Calculated properties

| Formula | System | Theory | Remark | Molecular adsorption energy (negative if bound) [eV] |
|---|---|---|---|---|
| amorphous SiO$_{2}$ with 4.1 OH per 100 Å² of surface | AlCl3 adsorbed, 1.45 nm² of surface per supercell | ωB97M-V//r2SCAN+rVV10 | not checked against measurements; one patch of a glass that a learned potential made; the reference surface relaxed to a lower form; the slab has a lower form | -1.79 |